First-principles data

With HSE06+D3(BJ)//r²SCAN+rVV10, we obtain for a 6-atom Mo cluster on bare hexagonal La2O3(0001) (unreacted with the surface) (remark: the same calculation in r2SCAN+rVV10 missed its lab check; the flat form isn't level) an energy of the heaped or upright form relative to the flat-lying form of 0.15 eV.
Calculations on a 2-atom manganese nucleus on the surface of monolayer MoSe₂ (adsorbed without reacting with the surface) with DFT-PBEsol (remark: the same calculation in r2SCAN+rVV10 missed its lab check; rests on an intact structure that is metastable against reacting with the surface) yield an energy of the heaped or upright form relative to the flat-lying form of 0.22 eV.